Simulation summary

- CaGa2Al [Pnma], (001) face, film 11.2 angstroms in thickness: HISS calculated band-gap energy 0.00 eV
- Ni2AuIn [I-4m2]: r²SCAN cell parameter a 3.836 Å, unit-cell edge length c 7.857 Å, density 12.33 g/cm3, mean nearest-neighbour (NN) spacing 2.713 Å, minimum distance between any two atoms 2.713 Å
- MgAu8Ga2 [C2/m], (110) face, film 7.7 angstroms in thickness: r²SCAN calculated band-gap energy 0.00 eV
- CsYbS2 [R-3m], (11-20) face, film 7.9 angstroms in thickness: SCAN+rVV10 (remark: 4f levels left out) EA 1.58 eV
- BeCN2 [I-4m2], (100) face, film 8.9 angstroms in thickness: HISS calculated band-gap energy 6.02 eV
- Ta2Ru3Co3 [P-4m2], substitutional Fe on the Co site (Fe_Co) (next to 4 Co, 4 Ru and 4 Ta), 1 out of 12: GGA-PBEsol density of electronic states g(E) within roughly 0.4 eV on either side of the Fermi level 1.106 states/eV per atom, spin polarization near the Fermi level 0.03 %, total magnetization of the cell 0.804 Bohr magnetons, max. atomic spin moment ms 1.555 Bohr magnetons
- WC-type RuB, substitutional Mo on the Ru site (Mo_Ru), 1 out of 18: r²SCAN density of electronic states g(E) within roughly 0.4 eV on either side of the Fermi level 0.319 states/eV per atom
- Hf3ZrPt4Ga2Bi2 [C2]: PET-OMAD-S (machine-learned potential) formation energy -0.83 eV/atom
- IrNi2 [I4/mmm], (001) face, film 15.4 angstroms in thickness: r²SCAN specific surface energy 2.38 J m⁻²
- In2Al4P5As [P3m1], substitutional Sn on the In site (Sn_In) (site 1 of 2), Sn doping level: 25%: GGA-PBEsol (remark: doubtful) total magnetization of the cell 0.222 Bohr magnetons, max. atomic spin moment ms 0.028 Bohr magnetons
- Ba2PrSbO6 [R-3], neutral Pr vacancy (V_Pr), 40-atom host supercell: MGGAC calculated HOMO-LUMO gap 1.362 eV
- NbRu5Al4 [P4/mmm], (110) face, film 4.3 angstroms in thickness: HSE06 electron work function 4.65 eV